Simulation summary

Crystal  Symmetry  Case  Method  Result
Be₄Si₃CN₈  C2  uniaxial ε_[001] = -3.6%, ε⊥ = 0  DFT (r2SCAN)  energy relative to the unstrained cell 19.63 meV/atom; uniaxial stress, positive in tension -22.45 GPa
2H-SnS2  P-3m1  -3% uniaxial strain along [1-100], other dimensions held  rev-vdW-DF2  energy relative to the unstrained cell 8.782 meV/atom; uniaxial stress, positive in tension -4.003 GPa
ZnN6  C2  +3% uniaxial strain along [100]  DFT (PBEsol)  energy relative to the unstrained cell 0.829 meV/atom; uniaxial stress, positive in tension 0.655 GPa
InGaS2  R3m  +0.5% uniaxial strain along [0001]  rVV10  energy relative to the unstrained cell 0.069 meV/atom; uniaxial stress, positive in tension 0.175 GPa
GaNiTi  P6̄2m  +1% (101̄0) biaxial strain  MACE-MPA-0 (machine-learned potential)  energy relative to the unstrained cell 1.645 meV/atom; mean in-plane stress, positive in tension 1.853 GPa
Mg2SiO4  P-3m1  +1.5% biaxial strain in the (0001) plane  PET-OMat-S (machine-learned potential)  energy relative to the unstrained cell 3.161 meV/atom; mean in-plane stress, positive in tension 3.038 GPa
rutile SnO₂  P4₂/mnm  (100) plane strained biaxially by -3.6%, remaining dimensions unchanged  rigid-ion Morse (force field)  energy relative to the unstrained cell 51.91 meV/atom; mean in-plane stress, positive in tension -20.75 GPa
solid hydrogen peroxide (HO)  P4₁2₁2  (110) plane strained biaxially by +2.4%, remaining dimensions unchanged  rVV10  energy relative to the unstrained cell 1.504 meV/atom; mean in-plane stress, positive in tension 1.204 GPa
Mg₃ZnS₃Se  R3m  +1.5% (112̄0) biaxial strain  r2SCAN+D4  energy relative to the unstrained cell 3.388 meV/atom; mean in-plane stress, positive in tension 1.609 GPa
InGa3P4  P3m1  -3.6% biaxial strain in the (10-10) plane  DFT (r2SCAN)  energy relative to the unstrained cell 32.75 meV/atom; mean in-plane stress, positive in tension -7.012 GPa
InGa4P3As2  R3m  +1.5% uniaxial strain along [11-20]  SevenNet-0+D3(BJ) (machine-learned potential)  energy relative to the unstrained cell 1.101 meV/atom; uniaxial stress, positive in tension 1.074 GPa
LaCu4In  F-43m  +2% biaxial strain in the (001) plane  vdW-DF3-opt1  energy relative to the unstrained cell 3.661 meV/atom; mean in-plane stress, positive in tension 2.250 GPa
PbSnAg₂Br₆  Cm  +1% (001) biaxial strain  DFT-LDA  energy relative to the unstrained cell 0.551 meV/atom; mean in-plane stress, positive in tension 0.269 GPa
HgCd₄S₄Te  Imm2  +1% (001) biaxial strain  DFT (r2SCAN)  energy relative to the unstrained cell 0.721 meV/atom; mean in-plane stress, positive in tension 0.418 GPa
TiGeO₄  I4̄m2  (001) plane strained biaxially by +2%, remaining dimensions unchanged  DFT-LDA  energy relative to the unstrained cell 12.14 meV/atom; mean in-plane stress, positive in tension 8.390 GPa
PbSrTeO₆  P312  +1.5% [0001]/[112̄0] shear strain  DFT (PBEsol)  energy relative to the unstrained cell 0.381 meV/atom; shear stress 0.530 GPa
Pb₃SnF₄Br₄  Cm  uniaxial strain ∥ [010]: +0.8%  rVV10  energy relative to the unstrained cell 0.273 meV/atom; uniaxial stress, positive in tension 0.411 GPa
RbCO₃  R3̄c  -2.4% (112̄0) biaxial strain  DFT (r2SCAN)  energy relative to the unstrained cell 1.505 meV/atom; mean in-plane stress, positive in tension -0.518 GPa
anatase-type ZrO₂  I4₁/amd  -1.2% (110) biaxial strain  PET-OMat-S (machine-learned potential)  energy relative to the unstrained cell 2.299 meV/atom; mean in-plane stress, positive in tension -2.121 GPa
AgAlTe2  Pmn21  -1.6% biaxial strain in the (100) plane  DFT (r2SCAN)  energy relative to the unstrained cell 3.453 meV/atom; mean in-plane stress, positive in tension -1.108 GPa
Al₆P₅As  C222  uniaxial ε_[010] = +2.4%, ε⊥ = 0  GFN1-xTB (tight binding)  energy relative to the unstrained cell 3.845 meV/atom; uniaxial stress, positive in tension 2.312 GPa
ZrHgCu₂Se₂Te₂  Fmm2  +2% (100) biaxial strain  r2SCAN+D3(BJ)  energy relative to the unstrained cell 5.447 meV/atom; mean in-plane stress, positive in tension 1.637 GPa
AuPS₂  Cm  uniaxial strain ∥ [001]: +1.6%  r2SCAN+D3(BJ)  energy relative to the unstrained cell 0.887 meV/atom; uniaxial stress, positive in tension 0.830 GPa
Tl₃YAc₂Te₆  C2/m  (010) plane strained biaxially by +2%, remaining dimensions unchanged  MACE-MPA-0 (machine-learned potential)  energy relative to the unstrained cell 6.261 meV/atom; mean in-plane stress, positive in tension 1.228 GPa
CsSiS₃  P1̄  uniaxial ε_[100] = +1.5%, ε⊥ = 0  DFT (PBEsol)  energy relative to the unstrained cell 1.771 meV/atom; uniaxial stress, positive in tension 1.362 GPa
Sr₂TeBr₂  R3̄m  uniaxial ε_[0001] = +2.25%, ε⊥ = 0  rVV10  energy relative to the unstrained cell 1.244 meV/atom; uniaxial stress, positive in tension 0.455 GPa
SrAsH  P21/m  +1.6% biaxial strain in the (010) plane  LAK  energy relative to the unstrained cell 2.385 meV/atom; mean in-plane stress, positive in tension 1.019 GPa
half-Heusler PdYSb  -  -2.4% (001) biaxial strain  SevenNet-l3i5 (machine-learned potential)  energy relative to the unstrained cell 11.20 meV/atom; mean in-plane stress, positive in tension -3.158 GPa
ordered Mg₀.₅Hg₀.₅Se  I4̄2d  uniaxial strain ∥ [001]: +2%  DFT (PBEsol)  energy relative to the unstrained cell 0.859 meV/atom; uniaxial stress, positive in tension 0.518 GPa
Al₅GaP₅As  Cm  -1% (001) biaxial strain  PET-OMAD-S (machine-learned potential)  energy relative to the unstrained cell 2.110 meV/atom; mean in-plane stress, positive in tension -1.635 GPa
ordered AlP₀.₈Sb₀.₂  I4̄  -1.5% (001) biaxial strain  PET-OMAD-S (machine-learned potential)  energy relative to the unstrained cell 3.355 meV/atom; mean in-plane stress, positive in tension -1.676 GPa
AlSb  -  uniaxial strain ∥ [110]: +2%  DFT (PBEsol)  energy relative to the unstrained cell 2.721 meV/atom; uniaxial stress, positive in tension 1.492 GPa